Calculated properties

With PBEsol on r2SCAN geometries, we obtain for a substitutional Ga impurity at the N site (Ga_{N}) in niobium nitride [P-6m2] (element-rich limits at μ_i = μ_i(pure element) or where a vacancy formation energy reaches zero, other compounds neglected) (remark: not checked against measurements) a defect formation energy of dissolved Ga, Nb-rich chemical potentials, bulk Ga reference of 5.02 eV and a defect formation energy of dissolved Ga, N-rich chemical potentials, bulk Ga reference of 7.68 eV.

With r2SCAN meta-GGA, we obtain for interstitial Ar in Ti2N [P42/mnm] (most stable site, Ar next to 6 Ti and 6 N, Ar taken from Ar gas) (remark: not checked against measurements) a heat of solution without zero-point correction of 8.07 eV and a ZPE-corrected solution energy of 8.11 eV.